{"compound": "Bi2TiO5", "space_group": "Cmc2_1", "system": "(310) facet, O termination above O, from the bulk band edges", "method": "hybrid DFT (HSE06)", "ionization energy [eV]": 7.65}